Computed values

Compound & Space group & Functional & Largest persistent d-electron local moment in the paramagnet [Bohr magnetons] & Largest instantaneous d-shell moment m_inst [Bohr magnetons] & Quasiparticle mass renormalization \\
\hline
TaMoTiSe₆ & P3m1 & PBEsol+DMFT & 0.190 & 1.846 & 1.078 \\